Within DFT-HSE06, extra C atom at an interstitial site near the amorphous HfO2/amorphous InGaZn4O7 interface (1.1 Å into the amorphous InGaZn4O7 from interface 2, bonded to 3 O at charge +4, bonded to 1 In + 2 O at charge 0) (remark: one site in one model; one charge is only metastable; includes a wider rearrangement of the stack; the defect moves or rebonds away from this site; not converged with the cell's size; its depth differs with its charge; this method missed its lab check; includes rebonding) is found to have a Franck–Condon (vertical) transition level from charge +1 to +2, above Ev of a-InGaZn4O7 of 0.56 eV, a Franck-Condon shift in the final state of the +1 → +2 charge transition of 3.75 eV and a mass-weighted distortion ΔQ (+2/+1) of 27.5 amu^½ Å.